DFT results

## ordered Ga₁.₅Al₀.₅O₃ (011̄2) surface [R3̄], terminated by 2 O over GaAl, 2 O and 2 Ga
DFT (r2SCAN) results
filled surface states above valence top: 0.84 eV
empty surface states below conduction bottom: 0.29 eV
tensile surface stress averaged over directions: 0.8 N/m

## Sc5Ge3 [P63/mcm], (0001) surface, ending in Sc3Ge3 over 2 Sc and, on the other side, ending in 2 Sc over Sc3Ge3
DFT (r2SCAN) results
mean surface energy: 1.40 J/m²
mean tensile surface stress averaged over directions: 0.3 N/m

## BaMgTe₂ [Pnma], barium vacancy
r2SCAN+rVV10 with HSE06 band edges results
remark: further charges may be stable
unpaired electrons (charge +2): 0.00
unpaired electrons (charge 0): 0.00
unpaired electrons (charge -1): 1
unpaired electrons (charge -2): 0.00

## AgCuHgGeS₄ [I4̄], substitutional vanadium impurity at the copper site, in the growth that favours it most
r2SCAN with HSE06 band edges results
remark: further charges may be stable
formation energy with Fermi level at valence band top (charge +2): -0.03 eV
formation energy with Fermi level at valence band top (charge +1): 0.81 eV